According to rVV10, the (10-10) Ti2Ga surface in #194 (15.5 Å thick) has a WF of 4.08 eV.

According to PBEsol, the (100) ordered Mg0.5Cd0.5ScV surface in #65 (7.6 Å thick) has a WF of 3.41 eV.

At the LDA level, the (010) nickel monosilicide surface in #59 (6.6 Å thick) shows a WF of 4.81 eV. In experiments on NiSi (Pnma), the work function is 4.82 eV.

According to PBEsol, the (010) AuCdSn8 surface in #21 (17.7 Å thick) has a WF of 4.05 eV.

According to WC, the (10-10) CoZn surface in #194 (9.0 Å thick) has a WF of 4.36 eV.

At the LDA level, a (100) film of Li2VO2F (about 9 Å thick (on the ordered crystal's own axes)) shows a WF of 3.23 eV.

At the PBE level, the (10-10) TaCu surface in #166 (4.8 Å thick) shows a WF of 4.26 eV.

At the PBEsol level, the (11-20) GaSbP6 surface in #160 (14.5 Å thick) shows a WF of 4.87 eV.

According to MS2, the (0001) hexagonal close-packed zinc surface (9.9 Å thick) has a WF of 4.37 eV. When the (0001) surface of Zn (P63/mmc) is measured, the work function is 4.26 eV ((0001) face, photoelectric).

According to PBEsol, the (11-20) surface of Cu6Zn in R-3m (3.8 Å film) has a WF of 4.30 eV.

According to PW91, the (110) surface of FePtGa2 in P4/mmm (10.5 Å film) (remark: doubtful) has a WF of 4.77 eV.

At the PBEsol level, the (010) PtPd3Ni2Si3 surface in #38 (15.9 Å thick) shows a WF of 4.78 eV.

According to PBE, the (001) PtCu2Al2 surface in #12 (8.9 Å thick) has a WF of 3.80 eV.

At the PBEsol level, the (010) IrBi2 surface in #14 (13.6 Å thick) shows a WF of 4.27 eV.

At the r2SCAN+D3(BJ) level, the (001) CaBi2 surface in #63 (9.0 Å thick) shows a WF of 3.61 eV.

At the PBEsol level, the (100) VNbO4 surface in #113 (7.0 Å thick) shows a WF of 5.24 eV.